First-principles data

[r²SCAN] VPd (110) (Pnma), 7.9 Å thick layer: calculated energy band gap = 0.00 eV
[PET-OMAD-S (machine-learned potential)] RuCuAl4 (P4/nbm): ΔH_f = -0.30 eV atom⁻¹
[PBEsol] CsLaIn2I6 (R3), Cd substituting for In (site 1 of 2), 12.5% Cd (remark: doubtful: the moment doesn't fit the electron count, so bands are partly filled on this k-mesh): net spin magnetisation per cell = 0.744 μB, largest local spin magnetic moment μ_spin = 0.281 μB
[PBEsol] BaPtPdAl2 (Cmme) (remark: doubtful: it relaxed to a cell whose proportions differ from the given one's by over 8%): incompressibility = 88 GPa
[r²SCAN] Sc6SiSe3S2 (C2/m): DOS within ~0.4 eV of E_F = 0.442 states/eV per atom
[r2SCAN+D4] HgZn4S4Se (Cm), neutral zinc-site vacancy (site 4 of 4), 30-atom supercell (remark: doubtful: the moment doesn't fit the electron count, so bands are partly filled on this k-mesh): net spin magnetisation per cell = 1.556 μB, largest local spin magnetic moment μ_spin = 0.227 μB
[SevenNet-l3i5 (machine-learned potential)] Ta2PtAl3 (R-3m), neutral platinum on the aluminum site, 24-site supercell, all Δμ = 0 relative to the elemental phases: E_form = -0.87 eV
[r2SCAN+SOC] Ir3S8 (R-3): DOS within ~0.4 eV of E_F = 0.228 states/eV per atom
[PBEsol] SrCo2GeP (100) (I4mm), 7.5 Å thick layer: work function = 3.63 eV
[MS0] BaCd2 (110) (Imma), 11.0 Å thick layer: work function = 2.85 eV
[PBEsol] InGa3P3Sb (Pmm2), neutral gallium interstitial, 32-atom supercell: DOS within ~0.4 eV of E_F = 0.245 states/eV per atom
[HISS] TaAuAg (110) (P4/nmm), 6.0 Å thick layer: DOS within ~0.2 eV of E_F = 0.312 states/eV per atom
[HSE06] ZnInAlTe4 (I-4), Ge substituting for Al, 1 in 5: calculated widest band gap in the vicinity of the Fermi level = 0.942 eV, calculated ε(lowest unoccupied) − ε(highest occupied) = 0.580 eV, net spin magnetisation per cell = 1 μB, largest local spin magnetic moment μ_spin = 0.118 μB
[PBEsol] V3W3Mo (P-1): cell volume per atom = 14.5 Å^3/atom
[HSE06] SnTe (tin telluride) (P6_3/mmc), (10-10)-oriented surface, 11.2 Å thick layer (remark: doubtful: it includes the strain energy of another functional's geometry): γ_surf = 0.21 J/m²
[HSE06] TaPt (Pmma): DOS within ~0.4 eV of E_F = 0.389 states/eV per atom
[HSE06+D3] InGaSTe (P-3m1), sheet, 3 monolayers (remark: doubtful): E_vac − E_VBM = 5.40 eV
[rev-vdW-DF2] Pt5S5Se4Te (P3m1), neutral selenium-site vacancy (site 4 of 4), 45-atom supercell: DOS within ~0.4 eV of E_F = 0.288 states/eV per atom
[HLE17] ordered Mo0.25W0.75O3 (Cm): calculated energy band gap = 1.34 eV
[HSE06] NbRh, (001) film, approximately 11 Å thick, with V on the outermost Nb sites: DOS within ~0.2 eV of E_F = 0.507 states/eV per atom, spin polarization ratio near the Fermi energy = 14.39 %, largest local spin magnetic moment μ_spin = 2.290 μB
[r²SCAN] Rh4CuAl3 (Pmmm), cobalt replacing rhodium (next to 8 Al and 6 Rh), 1 out of 16: a-axis lattice constant = 2.964 Å, lattice parameter b = 4.179 Å, c-axis length = 8.362 Å, mean dopant–neighbour distance over the 14 closest atoms = 2.710 Å, relative change in mean atomic volume = -0.782 %
[PBEsol] Y5Ge3 (P6_3/mcm), chromium replacing germanium, 1 out of 12: DOS within ~0.4 eV of E_F = 0.751 states/eV per atom, spin polarization ratio near the Fermi energy = -7.70 %, largest local spin magnetic moment μ_spin = 3.176 μB
[PBEsol+DMFT] FeCoSn4 (I422): largest lasting magnetic moment of any d shell in the paramagnetic regime = 0.817 μB, instantaneous d-shell moment (maximum over sites) = 1.882 μB, quasiparticle mass enhancement = 1.739
[r²SCAN] V3W3Mo2 (010) (Immm), 10.9 Å thick layer: average nearest-neighbour interatomic distance = 2.635 Å, film thickness measured between the outermost atomic centers = 8.726 Å, smallest interatomic separation = 2.610 Å
[r²SCAN] CdHg2Te3 (P3m1), gold replacing mercury (site 3 of 4), 1 out of 12: a-axis lattice constant = 4.631 Å, c-axis length = 22.62 Å, mean dopant–neighbour distance over the 4 closest atoms = 2.728 Å, relative change in mean atomic volume = -1.259 %
[HSE06] alpha-osmium tetraphosphide (010), 14.0 Å thick layer: conduction band minimum below the vacuum level = 4.75 eV
[r²SCAN] Nb4InGaC2 (P-6m2), neutral Ar interstitial, 32-atom cell: DOS within ~0.4 eV of E_F = 0.396 states/eV per atom
[r²SCAN] Cs2ScCl5 (P4/mmm), sulfur replacing chlorine (6-fold site), 1 out of 20: substitutional energy = 3.08 eV
[r²SCAN] MoGaO4 (I41/a) (remark: doubtful: two programs disagree under PBEsol): largest local spin magnetic moment μ_spin = 0.925 μB
[GAM] SnGe2C (P-6m2), neutral Ge vacancy (next to 4 Ge), 32-atom cell, from the pure elements (remark: doubtful: it includes the strain energy of another functional's geometry): E_form = 0.49 eV
[r²SCAN] Cs2TaCl4I2 (I4/mmm) (remark: doubtful: a missing or small moment may come from starting with too little spin, or none): calculated energy band gap = 0.00 eV
[LDA] MgNiSi (I4/mmm), neutral silicon on the magnesium site, 30-site supercell, all Δμ = 0 relative to the elemental phases (remark: doubtful: it includes the strain energy of another functional's geometry): E_form = 0.59 eV